Crystal	Space group	Case	Method	Remark	Result
Ti(HBr)(NH)Br2 adsorbed on the N/Ti-terminated TiN(100) surface	-	-	rev-vdW-DF2	this method missed its lab check; some starts fell apart, so it may be short-lived	reaction energy to form it from solid titanium and gaseous HBr, NH3 and H2 -5.67 eV
interstitial H atom in the vicinity of the a-HfO2/a-InGaZn4O7 interface	-	3.4 Å into the amorphous InGaZn4O7 from interface 1, bonded to 1 O at charge +1, bonded to 2 Zn at charge -1	TASK	one site in one model; shallow levels aren't counted	only stable charge state within the gap of amorphous InGaZn4O7 1 e
wurtzite Al0.75Sc0.25N with B on 4.17% of the cation sites	-	stress-free, one quasi-random Al34Sc12B2N48 cell	r²SCAN+rVV10	this method missed its lab check	εxx^∞ (x ⊥ c) 4.86; electronic contribution-only relative permittivity ε∞,33, 3 ∥ c 5.09
regular In–O bond near the a-SiO2/a-InGaZnO4 interface (model 2)	-	0.4 Å into the amorphous SiO2 from interface 1, total charge 0, reaction: In-O + H2O → In-OH + H-O	HISS + transition-state theory with a kT/h prefactor	one path at one site in one model; the bonds that change differ from those named; an end point may not be fully relaxed; may include a change elsewhere in the stack; not checked against measurements	common logarithm of the zero-point-corrected back-reaction rate in s⁻¹ at 125 °C 9.8; common logarithm of the zero-point-corrected back-reaction rate in s⁻¹ at 400 °C 11.3
amorphous In-Ga oxide (In:Ga = 2:1)	-	Ga atom (with a share of the trapped electrons; neighbours O at 1.90, 1.91 and 1.99 Å; nearest metal In at 2.60 Å; 4.14 Å from the defect) at interstitial H (charge -1; as a hydroxyl; nearest metals In at 2.4 Å, In at 2.5 Å, In at 2.6 Å, Ga at 2.8 Å and In at 3.1 Å)	LAK on r²SCAN geometries	such values missed their lab check; a learned potential made the glass; the structure isn't a minimum in HSE06; it may ionize in a larger cell; metals trap two of the electrons, and in HSE06 such forms are almost never as stable as charge +1	nuclear quadrupole coupling constant C_Q of ⁷¹Ga 22.3 MHz; EFG asymmetry parameter η 0.77
Hf0.5Zr0.5O2 in the centrosymmetric orthorhombic Pbcn structure with lanthanum substituting for 12.5% of the cations and fluorine for 6.25% of the anions	-	stress-free, one quasi-random Hf14Zr14La4O60F4 cell	r²SCAN	not checked against measurements	theoretical band-gap energy (counting any defect levels) 4.79 eV
surface reaction CH2CHCHCHCHCHCC_ads → CHCHCHCHCHCHCC_ads + H_ads on single-crystal Cu(111)	-	-	optB88-vdW//rev-vdW-DF2	not checked against measurements	reaction energy at infinite separation of the adsorbed species 0.79 eV
(101) surface of α-cristobalite SiO2 with a single-silanol density of 4.9 nm⁻²	-	O atom (in C2H7O3Si; bonded to H and Si; accepting an H bond from O, donating an H bond to O) of the adsorbed product of the step O-Si(nPr)(OMe)2* + H2O → O-Si(OH)(OMe)2* + C3H8 (earlier: Si(nPr)(OMe)3 binds at O-H and loses OMe as MeOH), coverage 0.61 per nm²	r²SCAN ΔSCF on r²SCAN+rVV10 geometries	not checked against measurements; the product may have lower forms	O 1s core-level shift with respect to O bound to 2 H atoms in gaseous H2O -1.39 eV; O 1s CLS in the initial-state approximation, relative to O bonded to 2 H in an isolated H2O molecule 0.66 eV; final-state term of ΔBE(O 1s) vs. gas-phase H2O (reference O bonded to 2 H) -2.05 eV
Al(111) with 0.9 Cl per nm² on its terrace	-	etch step *AlCl + *Cl → AlCl2(g) (the Al is an adatom, and takes Cl from the terrace), 1.10 nm² cell	r²SCAN+rVV10	not checked against measurements; the saddle may be that of another motion	activation energy 0.04 eV; energy barrier of the back reaction from the adsorbed products 0.39 eV
hydroxylated monoclinic HfO2(-111) slab carrying 2.3 bridging and 2.3 terminal OH groups per square nanometer	-	band of the Hf-O stretch of O bonded to C and Hf (mixed with the antisymmetric Hf-O stretch of O bonded to C and two Hf; one mode per cell) at the reacting site after the step O-H* + Hf(OMe)4 → O-Hf(OMe)3* + MeOH, 1.3 nm² cell	rev-vdW-DF2	not checked against measurements; the product may have lower forms	IR band intensity per simulation cell (electric field along the surface normal) 0.4 km/mol
amorphous InGaZnO4 (cooled at 3 K/ps)	-	O atom (neighbours Ga at 1.85 Å (which has 4 O), Zn at 2.03 Å (4 O), Zn at 2.07 Å (4 O), Zn at 2.09 Å (4 O)), defect-free, quenched sample 4, 1 eV broadening, energy scale calibrated to ZnO's measured peak	LAK with a full core hole on r²SCAN geometries	such values missed their lab check; a learned potential made the glass	O K-edge absorption threshold (taken at a cross-section of 0.25 Mb) 532.52 eV; centroid energy of the O K-edge absorption spectrum between 528 and 548 eV 538.36 eV; E_peak of the O K-edge absorption (single peak) 534.9 eV
interstitial molecular O2 in amorphous In-Ga-Zn-O with In:Ga:Zn of 1:3:6	-	charge -1, as a superoxide ion, with O bonded to Zn at 2.11 Å, Zn at 2.13 Å, and O bonded to Zn at 2.36 Å	r²SCAN	a learned potential made the glass	O–O bond length 1.329 Å; highest harmonic vibrational frequency of the defect atoms (host fixed) 1153 1/cm; avg. Bader charge per atom of that O -0.40 e
cyclo[C(C)CCHC(CC)CHCH] adsorbed on Ru(0001) precovered with 9.8 O per nm²	-	1.02 nm² cell	rev-vdW-DF2	the layer rearranges into a higher form than its reference, and a lower one may exist	shortest C–Ru bond length between adsorbate and surface 1.98 Å; longest C–C bond in the adsorbed species 1.51 Å
H-occupied O vacancy in amorphous In-Ga oxide with In:Ga = 1:2	-	mean over sites	HISS + transition-state theory with r²SCAN prefactors	a learned potential made the glass; not checked against measurements	log10(k/s⁻¹) for the lowest-barrier M–H → hydroxyl conversion at 100 °C, q = +1 -5.8; log10(k/s⁻¹) for the lowest-barrier M–H → hydroxyl conversion at 250 °C, q = +1 -0.3; log10(k/s⁻¹) for the lowest-barrier M–H → hydroxyl conversion at 400 °C, q = +1 2.7
reaction FeOCl2(g) + e⁻ → FeOCl⁺(g) + Cl(g) + 2e⁻	-	-	B2GP-PLYP-D3(BJ)//ωB97X-D3(BJ)	not checked against measurements; spin-contaminated	thermochemical threshold at 0 K 12.56 eV
filled skutterudite LaOs4P12	Im-3	r2SCAN structure	LAK	-	ballistic conductance per unit area across the (001) plane 0.169 ×10¹⁵ S/m²; ballistic conductance per unit area across the (110) plane 0.175 ×10¹⁵ S/m²; ballistic conductance per unit area across the (111) plane 0.180 ×10¹⁵ S/m²
surface reaction BH2F_ads → BHF_ads + H_ads on single-crystal Rh(111)	-	-	optB88-vdW//rev-vdW-DF2	the same calculation in rev-vdW-DF2 missed its lab check; the path may rise further; only an estimate, as no saddle converged; further bonds break past the saddle	reaction barrier measured from the adsorbed reactant 0.00 eV; saddle-point energy with respect to the gaseous reactant -0.15 eV
the gas-phase addition WO2Cl2 + HI → WO(OH)Cl2I	-	-	ωB97X-D3(BJ)	-	product H-I distance for the bond that was broken 3.14 Å; residual H···I Mayer bond order in the product after cleavage of that bond 0.00; new W–I bond length in the product 2.66 Å; BO_Mayer(W–I) of the new bond in the product 1.02; new H–O bond length in the product 0.96 Å; BO_Mayer(H–O) of the new bond in the product 0.93
isolated ZnO(0001) slab of 2 cation planes built from the P6_3mc wurtzite phase	-	2×2 cell, with 2 × (OH⁻ added on the positive face and H⁺ added on the negative face) per 36 Å² cell	HSE06 on r²SCAN+rVV10 geometries	this method missed its lab check; sensitive to the arrangement of H; the k-mesh can miss a band edge	bulk-based ionization potential (IP) of the positive polar face 5.03 eV; ionisation energy from the bulk band edge (polarisation's negative face) 6.12 eV
gaseous AsFCl	-	name: chlorofluoroarsenic	binary-encounter-Bethe (BEB) theory on Hartree-Fock orbitals with an ωB97M-V threshold	not checked against measurements	σ_max (total electron-impact ionization) 7.23 Å²; electron energy at the ionization cross section maximum 76 eV
isolated system of one neutral potassium atom and one neutral tungsten atom	-	lowest electronic state found, relative to the separate atoms	scalar-relativistic LDA	not checked against measurements	pair interaction energy at an interatomic distance of 0.3 Å 8065.6 eV; pair interaction energy at an interatomic distance of 0.35 Å 5384.1 eV; pair interaction energy at an interatomic distance of 0.4 Å 3704.4 eV; pair interaction energy at an interatomic distance of 0.45 Å 2595.1 eV; pair interaction energy at an interatomic distance of 0.5 Å 1859.3 eV; pair interaction energy at an interatomic distance of 0.6 Å 1024.1 eV
Fe-substituted polar orthorhombic HfO2 with Fe on 6.25% of cation sites and 1.56% of the O sites vacant to compensate it	-	stress-free, one quasi-random Hf30Fe2O63 cell	r²SCAN+rVV10	-	average low-frequency dielectric constant at constant strain 22.0; εaa(0) at fixed strain, a being the long axis 19.1; static dielectric tensor component ε22 at constant strain 23.1; static relative permittivity εr along the polar c-axis at constant strain 23.9
body-centred cubic Mo(110) / melt-quenched TiN / body-centred cubic Mo(110) structure with a TiN thickness near 15 Å	-	the lowest in energy of 3 small samples, listed from the bottom up, close-packed rows parallel	r²SCAN	a learned potential made the glass	mean Bader charge of the interlayer's Ti atoms 1.64 e; mean Bader charge of the interlayer's N atoms -1.72 e
a-InGaZnO (In:Ga:Zn = 3:2:1)	-	O atom (neighbours Ga at 2.00 Å (which has 5 O), In at 2.06 Å (6 O), In at 2.11 Å (6 O), In at 2.20 Å (6 O)), defect-free, quenched sample 2	r²SCAN	not checked against measurements; a learned potential made the glass	O 1s BE shift (initial state only) vs. mean O BE of the defect-free film 0.07 eV
a-SiO2 with OH:Si = 1:6 (Si36O75H6 cell)	-	reaction Si-OH + NH3 → Si-NH2 + H2O of one molecule with one Si-OH bond, at one 1.61 Å bond picked as typical, with the attacked Si bonded to 4 O, and the leaving O to 1 H and 1 Si at an angle of 125° to the bond	rev-vdW-DF2 on r²SCAN+rVV10 geometries	barely checked against measurements; the glass is a bond-switching model; probably about 0.2 eV too low, to judge by coupled cluster on molecules	relative TS energy ΔETS (w.r.t. the gas-phase reactant and guest-free glass) 1.23 eV; activation barrier ΔE‡ referenced to the molecule's most stable precursor state at the bond 1.38 eV
gaseous CoCp(CO)(NH3)⁺	-	doublet, cation of: ammine(carbonyl)(cyclopentadienyl)cobalt	ωB97X-D3(BJ)	-	shortest center-to-ligand Co-C distance 1.843 Å; center-to-ligand d_max(Co–C) 2.135 Å; d(Co–N) 1.995 Å; angle between the Co–C bond and the Co–Cp centroid vector 125 deg; C–Co–N interatomic angle 100 deg; Cp(centroid)–Co–N 133 deg
isolated system of one neutral strontium atom and one neutral technetium atom	-	lowest electronic state found, relative to the separate atoms	scalar-relativistic LDA	not checked against measurements	pair interaction energy at an interatomic distance of 0.7 Å 795.5 eV; pair interaction energy at an interatomic distance of 0.8 Å 492.3 eV; pair interaction energy at an interatomic distance of 0.9 Å 304.5 eV; pair interaction energy at an interatomic distance of 1 Å 188.4 eV; pair interaction energy at an interatomic distance of 1.1 Å 117.1 eV; pair interaction energy at an interatomic distance of 1.2 Å 73.08 eV
clean Ir(111)	-	Cl atom (in Cl3Ge; bonded to Ge, and to Ir of the surface; one of 2 alike) of reacted GeCl4 (split into Cl3Ge (on Ir) and Cl (on Ir)), coverage 0.98 per nm²	r²SCAN ΔSCF on r²SCAN+rVV10 geometries	its lab check passed, but had no case like this; other products may be lower	chlorine 2p3/2 electron binding energy below the Fermi level after calibration against a single experimental peak 198.57 eV
Au2P2Pb	Cmcm	r2SCAN structure, axes a < c < b	HSE06 + Boltzmann transport with a constant mean free path	not checked against measurements	Δρ⊥/ρ0 (orbital, averaged over three axes, Bλ = 100 T·nm) 1.7 %; Δρ⊥/ρ0 (orbital, averaged over three axes, Bλ = 1000 T·nm) 39 %; longitudinal Lorentz-force magnetoresistance Δρ/ρ0 (three-axis mean, B × mean free path = 100 T nm) 0.66 %; longitudinal Lorentz-force magnetoresistance Δρ/ρ0 (three-axis mean, B × mean free path = 1000 T nm) 12 %
clean MgO(100) surface	-	O atom (bonded to O and 2 Mg of the surface) of adsorbed atomic O, coverage 0.71 per nm²	r²SCAN ΔSCF on r²SCAN+rVV10 geometries	not checked against measurements; less sure, as electrons probably drifted into a level that the hole pulls down	O 1s core-level shift with respect to O bound to 2 H atoms in gaseous H2O -4.36 eV; final-state term of ΔBE(O 1s) vs. gas-phase H2O (reference O bonded to 2 H) -3.48 eV
clean anatase TiO2(101)	-	etch step *Ti + *OH + HF(g) → *Ti-F + H2O(g) (HF turning OH into H2O; once the site has reacted with 1 HF), 1.16 nm² cell	transition-state theory on r²SCAN+rVV10	not checked against measurements; the barrier may be largely the molecule's release from another site; the products lie above the transition state	log10 r (r in s⁻¹ per free site) from the gas phase at 1 Torr, 600 °C 4.9; log10 of the rate constant (s⁻¹) from the adsorbed state at 25 °C 6.8; log10 of the rate constant (s⁻¹) from the adsorbed state at 250 °C 9.5; log10 of the rate constant (s⁻¹) from the adsorbed state at 600 °C 10.9
one iron atom on a suspended hexagonal BN single layer with one nitrogen monovacancy	-	at the transition state for passing through	r²SCAN+rVV10	-	out-of-plane position relative to the sheet center plane -0.10 Å; net atomic charge of Fe from Bader analysis -0.37 e; μ_Fe (Hirshfeld) 1.09 Bohr magnetons; M_tot 1 Bohr magnetons; shortest Fe-B distance 1.75 Å; structural deformation energy of the sheet 3.31 eV